Formula; Symmetry; System; Functional; Remark; Result
Cs₂AgAuBr₃Cl₃; Fmm2; -; HSE06@PBE; -; calculated band-gap energy 1.33 eV
La₄IrPdTe₂; P2/m; neutral Te-site vacancy (site 1 of 2), 32-atom cell; HSE06; -; DOS near EF (about ±0.4 eV) 0.527 states/eV per atom
RuCu₃Al₈; Pm3̄m; Zn at the Cu position, 1 in 6; PBEsol; -; DOS near EF (about ±0.4 eV) 0.404 states/eV per atom
Ti₃CuZn₂; P4/mmm; -; PET-OMat-S (machine-learned potential); without LO-TO splitting; ω_max(Γ) 233 cm^-1